We ran DFT (r2SCAN) on an O atom (neighbours In at 2.12 Å (which has 4 O), In at 2.20 Å (5 O), Ga at 2.21 Å (4 O), In at 2.44 Å (5 O); 3.09 Å from the defect) at an O vacancy (charge +1; the missing O was bonded to 2 Ga and 1 Zn; nearest metals Ga at 1.8 Å, Zn at 2.1 Å, Ga at 2.5 Å, In at 3.4 Å and In at 3.7 Å) in amorphous InGaZnO4 of low density (5.24 g/cm³) (remark: a learned potential made the glass; this form is never the stable one in HSE06) and found that its net s spin on the atom (in its PAW sphere) is 0.008 electrons and its net p spin on the atom (in its PAW sphere) is 0.064 electrons.